Computed values

[HSE06] tungsten ruthenium germanide WRuGe2 in No. 225, (110) surface plane, film thickness 4.3 Å (remark: doubtful: it includes the strain energy of another functional's geometry): surface energy = 1.0 J/m2
[PBEsol] chromium manganese silicide CrMn2Si in No. 123, (110) surface plane, film thickness 5.9 Å (remark: doubtful): surface energy = 2.7 J/m2
[SG4] intermetallic Nb2W2Mo3(001) surface in No. 12, film thickness 7.0 Å (remark: doubtful: it includes the strain energy of another functional's geometry): surface energy = 3.8 J/m2
[r2SCAN] tantalum rhodium phosphide TaRhP in No. 62, (001) surface plane, film thickness 14.3 Å: surface energy = 2.2 J/m2
[BEEF-vdW] intermetallic MnAu4Ag(101) surface in No. 123, film thickness 6.3 Å (remark: not the ground state; doubtful: it includes the strain energy of another functional's geometry): surface energy = 1.0 J/m2
[MACE-MPA-0 (machine-learned potential)] intermetallic HoCuPb(11-20) surface in No. 186, film thickness 4.6 Å: surface energy = 0.9 J/m2
[HSE06] W2RuIr4Cu in P3m1, (11-20) surface, 5.5 Å film (remark: doubtful: it includes the strain energy of another functional's geometry): surface energy = 3.2 J/m2
[r2SCAN] zirconium arsenide Zr3As2 in No. 62, (100) surface plane, film thickness 10.5 Å: surface energy = 1.6 J/m2